the surface reaction AlH3F(ads) + WOF3(ads) → WHOF3(ads) + AlH2F(ads) on W(110) was studied in optB88-vdW//rev-vdW-DF2 (remark: this method puts whole depositions too far uphill), where its ΔE_rxn (species adsorbed separately) equals 0.78 eV.
The B–Fe complex (B_Si–Fe_i) in silicon-I (in its lowest form at each charge) was studied in HSE, where its (0/+1) CTL above the VBM equals 0.08 eV, its ∂(ε(+1/0) − E_VBM)/∂P equals -16 meV/GPa and its d(EC − ET)/dp, +1/0 level equals -2 meV/GPa.
gaseous PbOF2⁻ (doublet, anion of: difluorooxolead) was studied in ωB97X-D3(BJ), where its vibrational wavenumber in the harmonic approximation (mode 1 out of 6, lowest first) equals 132 1/cm, its vibrational wavenumber in the harmonic approximation (mode 2 out of 6, lowest first) equals 141 1/cm, its vibrational wavenumber in the harmonic approximation (mode 3 out of 6, lowest first) equals 155 1/cm, its vibrational wavenumber in the harmonic approximation (mode 4 out of 6, lowest first) equals 420 1/cm, its vibrational wavenumber in the harmonic approximation (mode 5 out of 6, lowest first) equals 425 1/cm and its vibrational wavenumber in the harmonic approximation (mode 6 out of 6, lowest first) equals 453 1/cm.
Within rev-vdW-DF2, the net ALD reaction Co(CH2CHCH2)(CO)3(g) + 1/2 H2(g) → Co(s) + 3 CO(g) + 3/2 C2H4(g) (remark: this method missed its lab check, putting depositions too far uphill) is found to have an electronic energy of reaction of 2.74 eV, a reaction free energy at 200 °C with each gas at 1 bar of 0.46 eV, a reaction free energy at 300 °C with each gas at 1 bar of 0.02 eV and a reaction free energy at 400 °C with each gas at 1 bar of -0.42 eV.
decomposition of adsorbed CH3CH(CH2)NC(CH3)NC(CH2)CH3 to adsorbed CH3C(CH2)NC(CH3)N and adsorbed CH3CHCH2 on the Cu(111) surface was studied in optB88-vdW//rev-vdW-DF2 (remark: the same calculation in rev-vdW-DF2 missed its lab check), where its activation energy from the adsorbed reactant equals 1.18 eV.
An In atom (with a share of the trapped electrons; neighbours O at 2.15, 2.16 and 2.24 Å; nearest metal In at 2.87 Å; 3.95 Å from the defect) at interstitial H (charge -1; as a hydroxyl; nearest metals Zn at 2.5 Å, Zn at 2.6 Å, Ga at 2.9 Å, In at 3.4 Å and Ga at 3.5 Å) in amorphous InGaZnO_x (In/Ga/Zn molar ratio 1/1/2) was studied in r²SCAN ΔSCF (remark: not checked against measurements; a learned potential made the glass; metals trap two of the electrons, and in HSE06 such forms are almost never as stable as charge +1; without the cell's charged background, about 0.2 eV higher per unit of positive charge), where its In 3d chemical shift in binding energy, referenced to the average of all In sites in the defect-free film equals -0.29 eV.
Within r²SCAN on r²SCAN+rVV10 geometries, a C atom (bonded to 3 H and C) of intact adsorbed BuSH on clean (110)-oriented NiAl surface (coverage 1.08 per nm²) (remark: the hole is probably overscreened in this small cell) is found to have a C Bader charge (core-hole state, incl. hole charge) of -1.10 e and a Bader electrons gained by the adsorbate upon core-hole creation (overestimates the charge transfer) of 0.34.
the Si-terminated IrSi(011) surface with adsorbed I atoms (lattice axes b < a < c) (1.57 nm² cell) was studied in optB88-vdW//rev-vdW-DF2 (remark: not checked against measurements), where its mean energy of formation per adsorbate from I2(g) at 0.6 per nm² equals -1.46 eV, its mean energy of formation per adsorbate from I2(g) at 2.5 per nm² equals -1.46 eV, its mean energy of formation per adsorbate from I2(g) at 3.8 per nm² equals -1.46 eV, its mean energy of formation per adsorbate from I2(g) at 5.1 per nm² equals -1.47 eV, its mean energy of formation per adsorbate from I2(g) at 6.4 per nm² equals -1.36 eV and its mean energy of formation per adsorbate from I2(g) at 7.6 per nm² equals -1.30 eV.
one added water molecule (whole or as two hydroxyls) in amorphous Ga-Zn oxide (Ga:Zn = 1:1) (at a site beside a void where it rests at charge 0 as two hydroxyls, with O bonded to Zn at 1.96 Å, Zn at 2.02 Å, Zn at 2.14 Å, and O bonded to Zn at 1.95 Å, Zn at 1.99 Å, Zn at 2.35 Å) was studied in HISS (remark: a learned potential made the glass; not checked against measurements, and a related check on crystals missed; one site in one model), where its energy difference ΔE (two hydroxyls minus intact molecule) equals -0.23 eV.
An O atom (neighbours Ga at 1.88 Å (which has 4 O), In at 2.05 Å (5 O), In at 2.06 Å (5 O); 2.43 Å from the defect) at an O vacancy (charge 0; the missing O was bonded to 3 In and 1 Zn; nearest metals Zn at 1.8 Å, In at 2.1 Å, In at 2.6 Å, In at 2.7 Å and Ga at 3.1 Å) in amorphous In-Ga-Zn oxide (In:Ga:Zn = 4:2:3) (1 eV broadening, energy scale calibrated to ZnO's measured peak) was studied in r²SCAN with a full core hole (remark: not checked against measurements; a learned potential made the glass), where its O K-edge absorption cross section at the 1st of 5 peaks equals 0.70 Mb, its X-ray absorption cross-section σ at the 2nd of 5 O K-edge peaks equals 0.88 Mb, its O K-edge XANES peak cross-section (peak 3 of 5) equals 0.71 Mb, its photoabsorption cross-section σ at O K-edge peak 4 of 5 equals 0.69 Mb and its photoabsorption cross-section σ at O K-edge peak 5 of 5 equals 0.50 Mb.
Within GGA-PBEsol, lutetium and tantalum co-doped tetragonal-phase ZrO2 (P42/nmc), at 6.25% and 6.25% of cation sites, respectively (stress-free, one quasi-random Zr28Lu2Ta2O64 cell) (remark: not checked against measurements) is found to have a shortest pseudocubic lattice parameter of 5.071 Å, a median of the three pseudocubic lattice parameters of 5.081 Å and a longest pseudocubic axis of 5.180 Å.
the P6₃mc phase of GaN with 2.08% of its nitrogen atoms replaced by silicon (9.2×10²⁰ cm⁻³) (periodic array of neutral dopants, at the undoped r2SCAN lattice, no spin-orbit coupling) was studied in LAK on r²SCAN geometries (remark: not checked against measurements), where its band velocity relative to the undoped band's (corrected for the array's band folding, valence band, at the level that one hole per dopant would reach) equals 0.91, its spectral weight remaining in the unfolded VB where the Fermi level would lie for one hole per dopant equals 73 %, its share of the band on Si (valence band, at the level that one hole per dopant would reach) equals 0.6 % and its share of the band on the replaced atom before doping (valence band, at the level that one hole per dopant would reach) equals 1.6 %.
The reaction N-H* + SiMe2(NMe2)2 → N-SiMe2(NMe2)* + HNMe2 (SiMe2(NMe2)2 = bis(dimethylamino)dimethylsilane) on a-Si3N4 with 4.3 NH2/nm² and 4.3 NH/nm² (1.16 nm² cell, gas at 10 Pa) was studied in transition-state theory on ωB97M-V//r²SCAN+rVV10 (remark: r2SCAN+rVV10 missed its lab check on sticking probabilities; its edge-sharing tetrahedra may be unusually reactive; one patch of a glass that a learned potential made; the slab has a lower form), where its Arrhenius activation energy at 250 °C, relative to the adsorbed state equals 1.49 eV, its log10 k_fwd (k_fwd in s⁻¹, adsorbed reactant) at 250 °C equals -3.0, its log10(k_−1/s⁻¹) for the reverse step at 250 °C equals -4.5 and its decadic logarithm of the reaction probability per incident molecule at 250 °C equals -13.9.
Within r²SCAN, polar orthorhombic Hf0.5Zr0.5O2 with Si substituting for 6.25% of the cations ((001) film at -2% biaxial strain, one quasi-random Hf15Zr15Si2O64 cell, single domain, axis 1 the long one and 3 along the polarization as counted from fluorite) (remark: not checked against measurements) is found to have an e33 of -1.14 C/m2, an e31 of -1.61 C/m2, an e32 of -1.59 C/m2, an e15 of -0.30 C/m2 and an e24 of 0.94 C/m2.
polar orthorhombic (space group No. 29) Hf0.5Zr0.5O2 co-substituted with Gd (6.25% of cation sites) and Ga (6.25% of cation sites) plus compensating O-site vacancies (3.12% of O sites) (stress-free, one quasi-random Hf14Zr14Gd2Ga2O62 cell, single domain, axis 1 the long one and 3 along the polarization as counted from fluorite) was studied in r²SCAN+rVV10 (remark: not checked against measurements), where its elastic stiffness constant C44 equals 76 GPa, its elastic stiffness constant C55 equals 67 GPa and its elastic stiffness constant C66 equals 105 GPa.
Within PBEsol + Boltzmann transport with a constant mean free path, NbPdSi (Pnma) (r2SCAN structure, axes b < a < c) (remark: the same calculation in r2SCAN missed its lab check) is found to have a nH(295 K) from the magnitude of the mean Hall coefficient of 2.08 ×10²² cm⁻³ and a Hall mobility per nm of mean free path at 295 K of 1.60 cm²/Vs.